Simulation summary

SnSSe-on-GaSe heterobilayer in the AbbA BcA stacking, SnSSe planes Se-Sn-S bottom to top, stacking listed bottom to top, anions in uppercase, layers strained to a common in-plane lattice constant
functional: r2SCAN+rVV10
remark: not checked against measurements
valence band maximum relative to the vacuum above (at 0.21 of the way from Γ to K): -6.320 eV
share of the valence band maximum on layer 1 from the bottom: 89 %
share of the valence band maximum on layer 2 from the bottom: 11 %
conduction band minimum relative to the vacuum above (at M): -5.391 eV
share of the conduction band minimum on layer 1 from the bottom: 3 %
share of the conduction band minimum on layer 2 from the bottom: 97 %

Mo2C in Pbcn, ζ-Fe2N-type structure, axes a < c < b, in tension along [010], other stresses relaxed
functional: DFT-r2SCAN
strain energy (at 1% tensile strain): 1.5 meV/atom
strain energy (at 2.5% tensile strain): 8.9 meV/atom
strain energy (at 5% tensile strain): 34.0 meV/atom
strain energy (at 7.5% tensile strain): 72.2 meV/atom
strain energy (at 10% tensile strain): 120.9 meV/atom

diamond cubic Si in Fd-3m, Zn on Si's site next to interstitial Cr, charge -1, spin 5/2, about C3v symmetry, nucleus: Si with 4 Si at 2.36 Å, 4.59 Å from the atom with the most spin, mean of 3 alike
functional: PBEsol on HSE06 geometries
remark: the isotropic part lacks core polarization
isotropic ²⁹Si hyperfine coupling a: -4.59 MHz
axial ²⁹Si hyperfine coupling b (A∥ = a + 2b): -0.10 MHz

B4 ZnO, N-vacancy pair (N_{O}–V_{Zn}), N↑ − N↓ equivalent to 1 μB at q = +2 and 2 μB at q = +1
functional: DD-r2SCAN
remark: one charge is never the lowest (negative U); the same atoms are lower as another defect; it has rearranged away from the named sites; the carrier changes its orbital on the way; one vibration describes it poorly; from an extrapolated curve; such barriers missed their lab check, and real ones can be far lower
classical capture barrier from the configuration-coordinate curves (electron capture at charge +2): 1.33 eV
Marcus capture barrier (electron capture at charge +2): 0.22 eV
Marcus capture barrier (hole capture at charge +1): 0.19 eV

diffusion of the Si self-interstitial along the coincidence interface of B20 CoSi(001) with bcc Ta(110), CSL-type match of 6:15 surface cells, in-plane rotation 1°, Ta strain 2.7% and -3.2%
functional: RPBE
remark: the same calculation in r2SCAN missed its lab check; an idealized interface; not relaxed in its magnetic state; the defect's lowest form includes an antisite, and might come apart; the interface was relaxed in a higher electronic state
migration barrier in the easiest direction minus the bulk's: 0.85 eV
migration barrier in the easiest direction minus the bulk's, plus the segregation energy: -3.36 eV

wurtzite-type AlN with zinc substituted on 8.33% and germanium on 8.33% of the cation sites, cell relaxed to zero stress, single Al₄₀Zn₄Ge₄N₄₈ SQS, all units switched together via the layered hexagonal phase
functional: r2SCAN+rVV10
remark: not checked against measurements
switching barrier: 269.4 meV per formula unit
energy of the reversed state relative to the start, with the dopants left in place: 1.9 meV per formula unit
spontaneous polarization (half the charge switched along c): 135.5 μC/cm²

a free-standing (010) film of 6 cation layers cut from brookite (Pbca) TiO2, indexed on a 9.2 × 5.4 × 5.1 Å cell, with 2 HF taken up on each face per 47 Å² cell
functional: r2SCAN+rVV10
remark: not checked against measurements; these methods wrongly put other TiO2 phases below rutile
energy relative to the bulk rutile (P42/mnm) phase and free HF at 0 K: 22.7 meV per cation
energy of the crystal that it was cut from relative to the bulk rutile (P42/mnm) phase: -15.8 meV per cation

diffusion of the interstitial H in bulk NiSi2
functional: DFT-PBEsol
remark: the same calculation in r2SCAN missed its lab check
migration barrier: 0.41 eV